Formula  Case  Theory  Remark  Result
amorphous form of Ga$_{2}$O$_{3}$  Ga atom (bonded to 5 O at 1.84 to 2.24 Å), pristine, quenched model 5  r2SCAN with semicore states  such values missed their lab check; a learned potential made the glass  ⁷¹Ga quadrupole coupling constant (C_Q) -20.9 MHz
isolated Sn adatom on Ti(0001) at an A step (square microfacet)  -  r2SCAN+rVV10  this method missed its lab check on metal adatoms  E$_{ads}$ at the step foot (vs. free atom, negative = bound) -5.097 eV